Computed values

crystal, case, theory, remark, result
amorphous Al2O3 with 7.2 OH groups/nm², "Hf atom (bonded to 4 O, and to 3 O of the surface) of intact adsorbed Hf(OiPr)4, surface coverage 0.45 nm⁻²", r2SCAN+rVV10, "one small patch, and a learned potential made the glass; the surface is metastable, as it has a lower form", shortest Hf–O bond length 1.93 Å; longest Hf-O bond distance 2.25 Å; shortest Hf–O_surf bond distance 2.39 Å; largest Hf(adsorbate)–O(surface) bond distance 2.81 Å; Δz above the uppermost heavy atom of the adsorbate-free surface 0.5 Å
hydroxylated monoclinic HfO2 (-111) facet with 2.3 terminal OH and 2.3 μ-OH groups per nm², "surface Hf atom (bonded to 6 O and H; 1.9 Å below the adsorbate-free surface's top heavy atom) beside intact adsorbed SiH3Cl, surface coverage 0.76 nm⁻²", r2SCAN+rVV10, "partly dissociated, with a bond stretched by over 18%; at best metastable, as a reacted form is lower", shortest Hf–O bond length 2.00 Å; longest Hf-O bond distance 2.24 Å; Hf-H bond distance 2.16 Å